First-principles data

1. Au7AgPdSn3 in Imm2: HSE06 hybrid DFT (remark: doubtful: it includes the strain energy of another functional's geometry) heat of formation -0.1 eV atom⁻¹
2. Gd3Se2F4 in I4/mmm, No. 139: r2SCAN meta-GGA heat of formation -3.4 eV atom⁻¹
3. ScAlTa2O8 in I-4, No. 82: r2SCAN meta-GGA heat of formation -3.3 eV atom⁻¹
4. Co4ZnGaN2 in P-6m2, No. 187: r2SCAN+rVV10 heat of formation 0.0 eV atom⁻¹
5. Y2Ga3 in Cmcm, No. 63: HSE06 hybrid DFT heat of formation -0.8 eV atom⁻¹
6. HfZrN2 in R-3m: DFT (PBEsol) heat of formation -2.0 eV atom⁻¹
7. CoPtGa8 in Cmmm: PET-OMat-S (machine-learned potential) heat of formation -0.2 eV atom⁻¹
8. NbWIrCu in Pmm2, No. 25: DFT-LDA heat of formation -0.1 eV atom⁻¹
9. Pd2Au2Al in I4/mmm, No. 139: DFT (PBEsol) heat of formation -0.5 eV atom⁻¹
10. ordered PtS0.75Se0.25Te in P3m1, No. 156: rev-vdW-DF2 heat of formation 0.0 eV atom⁻¹
11. Ti2TaRu3 in Cmmm: r2SCAN meta-GGA heat of formation -0.7 eV atom⁻¹
12. Ag7Ni2 in Fmmm, No. 69: DFT (PBEsol) heat of formation 0.1 eV atom⁻¹
13. TaTi2Si2C5 in P3m1: DFT (PBEsol) heat of formation 0.0 eV atom⁻¹
14. Cd2Hg4Se3Te3 in P3m1: PET-OMat-S (machine-learned potential) heat of formation -0.3 eV atom⁻¹
15. ScAuNiGa in P63mc: PET-OMat-S (machine-learned potential) heat of formation -0.6 eV atom⁻¹
16. TlLiZnS2 in I-4m2, No. 119: DFT-LDA (remark: doubtful: it includes the strain energy of another functional's geometry) heat of formation -0.9 eV atom⁻¹